First-principles data

Compound  Space group  System  Theory  Remark  Result  measured
NaBi<sub>3</sub>Se<sub>5</sub>  C2/m, #12  -  r2SCAN+rVV10  -  volume per atom 28.1 Å³/atom  -
WRe<sub>8</sub>C  P-6m2, #187  -  DFT (r2SCAN)  -  formation energy 0.04 eV per atom  -
RhSnSbO<sub>6</sub>  Cmmm, #65  -  DFT (r2SCAN)  -  elastic shear modulus 98 GPa; Young's modulus (Y) 256 GPa  -
ordered Hg<sub>0.25</sub>Cd<sub>0.75</sub>Se<sub>2</sub>  R-3, #148  temperature: 600, bands: hse06, carriers: electrons, doping: 19  strained cells' levels (r2SCAN, without spin-orbit coupling)  -  electron deformation potential 3.1 eV  -
HfSnO4  P-421m  -  DFT (r2SCAN)  -  formation energy -2.79 eV per atom  -
ordered PtSe<sub>0.5</sub>S<sub>0.5</sub>  P-4m2, #115  temperature: 300  DFT (r2SCAN)  -  lattice contribution to the c-axis thermal conductivity at 300 K from Boltzmann transport theory at the r2SCAN level 43.71 W/m-K  -
iridium diphosphide (IrP<sub>2</sub>)  P2<sub>1</sub>/c, #14  -  hybrid DFT (HSE06)  -  calculated lowest direct bandgap 2.19 eV; ρ<sub>calc</sub> 9.37 g cm⁻³; energy above the convex hull of competing phases -133 meV/atom  density = 9.25 g/cm³ (arsenopyrite, 298 K)
Ba3Al4O9  P-1  -  DFT (r2SCAN)  -  calculated E<sub>gap</sub> 4.42 eV  -
B6N  R-3m  -  DFT (r2SCAN)  -  formation energy -0.37 eV per atom  -
Tl<sub>6</sub>UO<sub>12</sub>  R-3, #148  temperature: 300  hybrid DFT (HSE06)  -  phonon thermal conductivity along c at 300 K from Boltzmann transport calculations with the HSE06 hybrid functional 1.97 W/m-K  -
V<sub>8</sub>O  P4<sub>2</sub>/mnm, #136  -  DFT (r2SCAN)  -  bulk elastic modulus 211 GPa  -
Mg<sub>2</sub>MnAu<sub>3</sub>Sb<sub>3</sub>  Imm2, #44  double counting: fixed, bands: r2scan, kelvin: 600  r2SCAN+DMFT at 600 K with no U on the anions and a fixed double counting, paramagnetic, with an assumed rate for phonons  sensitive to the assumed scattering  paramagnetic DMFT Seebeck coefficient at 600 K 65 uV/K  -
zinc cobaltite (ZnCo<sub>2</sub>O<sub>4</sub>)  Fd-3m, #227  temperature: 300, mass of: Co, mass: 27.0  Boltzmann equation in the hybrid HSE06, with Co's mass set to 27  -  direction-averaged lattice thermal conductivity κ<sub>lat</sub> at 300 K from the HSE06 phonon BTE with one element's atomic mass altered 47.88 W/m-K; maximum directional κ<sub>lat</sub> at T = 300 K from the phonon BTE with HSE06 force constants and an artificial mass for one element 47.88 W/m-K; lowest directional κ<sub>L</sub> at 300 K from the HSE06 phonon Boltzmann transport equation with one element's mass modified 47.88 W/m-K; lattice thermal conductivity anisotropy ratio κ<sub>max</sub>/κ<sub>min</sub> at 300 K (BTE, HSE06, one element's mass changed) 1.00; average isotopically pure lattice thermal conductivity at 300 K (BTE, HSE06, atomic mass of one element changed) 49.90 W/m-K; mean relative phonon linewidth at 300 K (BTE, HSE06, one element's mass changed) 0.47 %  -
Hf<sub>3</sub>V<sub>4</sub>O<sub>16</sub>  P-1, #2  ISPIN = 1  r2SCAN+U  -  elastic shear modulus 57.8 GPa; Young's modulus (Y) 154 GPa  -
CsCl-type MgPd  Pm-3m  no spin  r2SCAN+rVV10  -  ρ<sub>calc</sub> 6.99 g cm⁻³; atomisation energy per atom 3.83 eV per atom; density of states at the Fermi energy 0.399 per eV per atom  -
CuBS<sub>2</sub>  Pca2<sub>1</sub>, #29  -  DFT (r2SCAN)  -  volume per atom 14.1 Å³/atom  -
delafossite cuprous ferrite  R-3m, #166  -  r2SCAN+rVV10  -  ρ<sub>calc</sub> 5.62 g cm⁻³; energy above the convex hull of competing phases 43 meV/atom; atomisation energy per atom 4.92 eV per atom  density = 5.41 g/cm³ (delafossite)
copper(II) tungstate (CuWO<sub>4</sub>)  P2<sub>1</sub>/c, #14  -  r2SCAN+U  -  bulk elastic modulus 24 GPa  CuWO4 (P-1): bulk modulus = 139 GPa
DySb  Fm-3m  -  DFT-PBEsol  -  lowest principal resistivity ρ<sub>min</sub> at 300 K (phonon scattering only) 18.12 μΩ-cm; maximum-to-minimum directional resistivity ratio 1.00; Ziman resistivity ρ<sub>e</sub>-ph at T = 77 K 3.16 μΩ-cm; phonon-limited TCR at 300 K 0.353 % per K; Drude relaxation time at 300 K 33.3 fs; Drude plasma frequency ω<sub>p</sub> from PBEsol 2.85 eV  -
cesium iodate (CsIO<sub>3</sub>)  R3m, #160  -  DFT (r2SCAN)  -  ε<sub>elec</sub> from r2SCAN 3.19  -
TiTaC<sub>2</sub>  P4/mmm, #123  -  Ziman's formula (on r2SCAN's electron-phonon coupling, with PBEsol's spin-orbit correction)  -  phonon-limited TCR at 300 K 0.455 % per K  -
CoSiSe  P2<sub>1</sub>/c, #14  -  r2SCAN+rVV10  -  formation energy -0.33 eV per atom  -
LiHg2InTe4  I-4  -  DFT (r2SCAN)  -  formation energy -0.49 eV per atom  -
Ca2AgNi2(AsO4)3  C2/c  -  r2SCAN+U  -  net spin moment 0.00 μB per atom  -
LiAuSn  P63/mmc  -  DFT (r2SCAN)  -  ρ<sub>calc</sub> 9.24 g cm⁻³; energy above the convex hull of competing phases 0 meV/atom; atomisation energy per atom 3.18 eV per atom; density of states at the Fermi energy 0.25 per eV per atom  -
tantalum monoboride (TaB)  I4<sub>1</sub>/amd, #141  spin-orbit: if heavy  the Boltzmann equation for a metal (on r2SCAN's electron-phonon coupling, with PBEsol's spin-orbit correction)  -  resistivity due to electron-phonon scattering at 300 K 15.97 μΩ-cm; lowest principal value of ρ<sub>e</sub>-ph at 300 K from r2SCAN with any correction for spin-orbit interaction 15.66 μΩ-cm; ratio of worst-direction to best-direction resistivity in r2SCAN, after any SOC correction 1.03; electron MFP at 300 K (r²SCAN, incl. SOC correction if any) 12.2 nm; Drude relaxation time at 300 K (r2SCAN, with any spin-orbit correction) 18.3 fs; r2SCAN resistivity of a square wire of width 8 nm at 300 K, including any spin-orbit correction 31.8 μΩ-cm  TaB (Cmcm): resistivity = 100 μΩ cm (293 K)
LiGaGe2N4  I-4  -  hybrid DFT (HSE06)  -  volume per atom 10.9 Å³/atom  -
AgZnPS<sub>4</sub>  I-4, #82  (100) surface plane  r2SCAN+rVV10  -  γ<sub>surf</sub> 0.43 J m⁻²  -
ordered In<sub>0.5</sub>Ga<sub>0.5</sub>S  P6<sub>3</sub>mc, #186  -  r2SCAN+rVV10  -  net spin moment 0.00 μB per atom  -
BaIn<sub>2</sub>Te<sub>4</sub>  Cccm, #66  (131) surface plane  r2SCAN+rVV10  -  γ<sub>surf</sub> 0.41 J m⁻²  -
Ca₂LuNSn  P4/mmm, no. 123  -  r2SCAN+rVV10  -  volume per atom 21.6 Å³/atom  -
Te<sub>4</sub>O<sub>9</sub>  R-3, #148  -  HSE06+D3  -  calculated E<sub>gap</sub> 3.72 eV  -